Calculated properties

formula & system & functional & remark & thermodynamic charge transition level ε(+1/0) referenced to the ZnO valence band maximum [eV] \\
\hline
near-interfacial O vacancy in the am-Al2O3/ZnO(11-20) heterostructure & z = 1.7 Å into a-Al2O3 (z = 0 at interface 1), bonding neighbors: 3 Al & TASK & one site in one model; a metastable level in HSE06; the same calculation in HSE06 missed its lab check & 1.87 \\